DFT results

We ran DFT (PBEsol) on SrHfO2 (R3m) (remark: doubtful) and found that its hole mass (harmonic mean over directions) is 1.507 m_e.

When In2NP (P3m1) is calculated with B3LYP (remark: doubtful: the k-mesh, or the interpolation on it, may be too coarse), the calculated band gap is 0.46 eV.

When CSi7 (P-43m) is calculated with DFT (r2SCAN) (remark: doubtful), the density of states within about 0.2 eV of the Fermi level is 0.028 states/eV per atom.

When GaAl3N4 (P-4m2) is calculated with BLYP, the lowest optical phonon at the zone centre (negative if imaginary) is 183.0 cm⁻¹.